Simulation summary

| formula | space group | case | method | result |
|---|---|---|---|---|
| trigonal NbSeTe | P3m1 | - | PBE+D3(BJ) | lattice constant a 3.512 Å; lattice constant c 25.48 Å |
| tetragonal Ba2CoNiO5 | P4/mmm | - | DFT (PBEsol) | net magnetic moment 0.50 μB per atom |
| tetragonal Ni2TlS2 | I4/mmm | neutral Tl vacancy (V_Tl), 25-atom simulation cell, with respect to the elemental phases | r2SCAN meta-GGA | formation energy 0.52 eV |
| rhombohedral GeTiO3 | R-3 | two-dimensional (2D) nanosheet, layer number N = 1 | r2SCAN meta-GGA | ionization potential 6.06 eV |
| SnSi3C2Ge2 | P3m1 | - | GFN1-xTB (tight binding) | density of states within about 0.4 eV of the Fermi level 0.129 states/eV per atom |
| monoclinic Mo2SSe3 | Cm | two-dimensional (2D) nanosheet, layer number N = 1 | DFT-LDA | calculated band gap 1.55 eV |
| trigonal In3Al3P3SbAs2 | P31m | - | DFT-LDA | mean electron effective mass 0.11 electron masses |
| C54 TiSi2 | Fddd | (001) surface, 8.5 Å film | r2SCAN meta-GGA | surface energy 2.03 J/m² |